Computed values

Task: estimate the PBEsol on HSE06 geometries result for a Si vacancy (charge -2; 8.8 Å into the Si from the interface; nearest its centre are Si at 1.0 Å, Si at 2.1 Å and Si at 2.1 Å) in a stack of (001)Si/SiO2 structure (model no. 3) (remark: atoms' shifts narrowly missed their lab check; one small model of the interface; the carrier is trapped on other atoms nearby).
Answer: initial-state Si 2p binding-energy shift caused by the defect (one atom 1.0 Å from the defect's centre) 0.37 eV, initial-state Si 2p binding-energy shift caused by the defect (one atom 2.1 Å from the defect's centre, the lower in value of 2 sorts there) -0.59 eV, initial-state Si 2p binding-energy shift caused by the defect (one atom 2.1 Å from the defect's centre, the higher in value of 2 sorts there) -0.52 eV, initial-state Si 2p binding-energy shift caused by the defect (one atom 2.2 Å from the defect's centre) -0.54 eV, initial-state Si 2p binding-energy shift caused by the defect (one atom 3.4 Å from the defect's centre) -0.48 eV and initial-state Si 2p binding-energy shift caused by the defect (one atom 3.5 Å from the defect's centre) -0.59 eV

Q: What does HSE06 give for the point defect Pd_Ti in rutile TiO2?
A: The distance from the Pd atom to its nearest neighbour, O (charge -4) is 2.10 Å and the displacement of the Pd atom from the lattice site (charge -4) is 0.01 Å.

Task: estimate the r²SCAN result for O migration by the interstitial mechanism in Ta2N (P-31m) (at the highest saddle for diffusion in three dimensions, O next to 4 Ta and 3 N).
Answer: vibrational energy ħω of O in the fixed host (lower of two modes across the path) 83 meV and vibrational energy ħω of O in the fixed host (higher of two modes across the path) 89 meV

Q: What does ωB97M-V/SMD//B3LYP-D4 give for the second transition state in the aqueous cleavage of the Si-Si bond of Si(SiH3)(OH)2-SiH3 (a cluster model of silicon) by HF2⁻ (3 further explicit waters, etchant at 1 mol/L, associative path; at this point: Si-Si breaks)?
A: The Si-Si Wiberg bond order (bond to the leaving group) is 0.21, the intrinsic atomic orbital charge on the central Si is 1.49 e and the intrinsic atomic orbital charge on the leaving Si is -0.24 e.

Q: What does HSE06 on r²SCAN geometries give for an O atom (bonded to 2 In and 2 Zn at 1.94 to 2.34 Å) in amorphous In-Zn-O with In:Zn = 1:1 (quenched structure 3, no defects) (remark: such values missed their lab check; a learned potential made the glass)?
A: The quadrupole coupling C_Q of ¹⁷O is -1.98 MHz.

Q: What does optB88-vdW//rev-vdW-DF2 give for the RhSi(100) surface (Pnma) (outer planes as cut: Rh2/Si/Si/Rh2 at depths of 0.0/1.0/1.8/2.8 Å, axes: 5.6 × 3.1 × 6.4 Å) (remark: not checked against measurements)?
A: The surface energy (at mid-range chemical potentials) is 2.77 J/m².

Task: estimate the r²SCAN result for tetragonal (P42/nmc) HfO2 with Zr on 25% of the cation sites, with the dopants filling adjacent cation planes in turn, normal to the polar phase's b axis (stress-free, Hf24Zr8O64 cell) (remark: not checked against measurements).
Answer: mean optical permittivity 4.82

Q: What does rev-vdW-DF2 on r²SCAN+rVV10 geometries give for one rhodium atom on an unsupported 1T-TiS2 monolayer with two sulfur vacancies, one on each side, at the closest possible distance (remark: the same calculation in r2SCAN+rVV10 missed its lab check; includes a lasting relaxation of the sheet; the empty opening is metastable)?
A: The binding energy (at its deepest site, against the free atom, positive if bound) is 5.47 eV, the energy relative to the free atom (at the transition state for passing through) is -4.77 eV, the energy relative to an adatom on the pristine sheet (at its deepest site) is -0.34 eV and the energy relative to an adatom on the pristine sheet (at the transition state for passing through) is 0.36 eV.

Q: What does PBEsol on r²SCAN+rVV10 geometries give for a perovskite SrTiO3 supercell of 4 formula units with 1 Ti replaced by Sc and another 1 by Ta (most favorable arrangement found, cell and ions relaxed, space group P1, referred to pseudo-cubic axes a ≤ b ≤ c) (remark: not checked against measurements; its symmetry isn't settled)?
A: The mean Born effective charge of Sr along a is 2.51 e, the mean Born effective charge of Sr along b is 2.51 e, the mean Born effective charge of Sr along c is 2.62 e, the mean Born effective charge of Ti along a is 6.69 e, the mean Born effective charge of Ti along b is 6.69 e and the mean Born effective charge of Ti along c is 6.30 e.

Q: What does HSE06-D3(BJ)//r²SCAN+rVV10 give for the reaction C-H* + RuO4 → C-(RuO4·H)* at a full inhibitor layer of methanesulfonic acid (bound by MeSO3H + OH* → CH3SO3* + H2O; 0.7 per nm²) on methylated amorphous SiO2 with 2.8 Si-CH3/nm² and 1.4 OH/nm² (model of SiOCH) (surface cell area 1.45 nm²) (remark: not checked against measurements; one patch of a glass that a learned potential made; the slab may have a lower form)?
A: The transition-state energy (relative to the separated reactants) is 0.66 eV, the activation barrier (from the adsorbed state) is 1.29 eV, the shift of the transition-state energy by the inhibitor (inhibited less uninhibited surface, each at its best site) is 0.07 eV and the reaction energy (from the separated reactants to the adsorbed products) is -1.54 eV.

Task: estimate the ωB97M-V//ωB97X-D3(BJ) result for gaseous GaCl2(AsH3) (name: (arsine)dichlorogallium) (remark: not checked against measurements).
Answer: vertical ionization energy 8.04 eV, adiabatic ionization energy 6.77 eV, vertical electron affinity 1.81 eV, adiabatic electron affinity 2.96 eV and anion vertical detachment energy 3.74 eV

Q: What does transition-state theory on r²SCAN+rVV10 give for the reaction [C2H3O2]* + Mo(NtBu)2(NMe2)2 → NMe2* + [C2H3O2]Mo(NtBu)2(NMe2) (Mo(NtBu)2(NMe2)2 = bis(tert-butylimido)bis(dimethylamido)molybdenum) at a full inhibitor layer of acetic acid (bound by AcOH + NH2* → C2H3O2* + NH3; 4.3 per nm²), less one molecule per cell, on amorphous Si3N4 with 4.3 NH2 and 4.3 NH per nm² (1.16 nm² cell, gas at 10 Pa) (remark: not checked against measurements; an unconfirmed saddle; its edge-sharing tetrahedra may be unusually reactive; one patch of a glass that a learned potential made; the slab has a lower form; with estimated vibrations)?
A: The log10 of the prefactor of the reaction from the adsorbed state in s⁻¹ (250 °C) is 9.3 and the log10 of the rate constant of the reaction from the adsorbed state in s⁻¹ (250 °C) is -13.1.